Simulation summary

Q: What does r2SCAN give for ScZrZn17 (R3m)?
A: The interband contribution to ε$_2$ at 3 eV is 29 and the interband contribution to ε$_2$ at 5 eV is 5.8.